{"compound": "C16H18CdN12O2S2", "space_group": "P-1", "method": "r2SCAN+rVV10", "E_hull [meV/atom]": 199, "energy of cohesion [eV per atom]": 4.75, "theoretical density [g/cm³]": 1.84}